KAlNb2O6 (space group P4/mmm), on the lattice of KScNb2O6 / DFT-PBE / density of states within about 0.2 eV of the Fermi level 0.209 states/eV per atom
Ga3PAsSb (space group P3m1) / PET-OMat-S (machine-learned potential) / energy of formation -0.24 eV/atom
orthorhombic O6 Pb1 Ru2 Sr1 (space group #44) / DFT-PBE / energy of formation -1.39 eV/atom
orthorhombic Ni1 P1 V1 (space group #62) / DFT-PBE / largest spin moment on one atom 0.000 μB
trigonal Co1 Fe1 Mn1 (space group #156), +1.6% uniaxial deformation along [11-20] / DFT-PBEsol (remark: doubtful) / volume 10.2 Å³/atom
Ga3AsSb2 (space group I-4m2) / DFT-r2SCAN / volume 26.8 Å³/atom
Fe2GaO4 (space group Imma), -0.5% biaxial strain in the (100) plane / WC / net moment 0.07 μB/atom; vs experiment: unstrained Fe2GaO4 (spinel, Fd-3m): saturation moment per atom 0.667 μB (slowly cooled)
Pt4AgCuIn2 (space group P4/mmm) / DFT (LDA) / energy of formation -0.35 eV/atom
monoclinic As2 O7 Zn2 (space group #12), pressure: 3 GPa / DFT-PBE / hole mass (harmonic mean over directions) 1.745 m_e
orthorhombic ordered Al0.5In0.5N (space group #38) / HSE06@PBE / theoretical smallest direct gap 1.182 eV; vs experiment: Al0.5In0.5N (alloy, wurtzite, P63mc): optical gap 2.56 eV (film, sputtered on sapphire, degenerate n-type 10^20-10^21 cm-3, Burstein-Moss shifted)
Zn2SeTe (space group Pmn21) / HSE06+D3(BJ) / theoretical smallest direct gap 1.871 eV; vs experiment: ZnSe0.5Te0.5 (alloy, F-43m): band gap 2.3 eV
cubic Cs2 Te1 (space group #225) / DFT (LDA) / volume 53.7 Å³/atom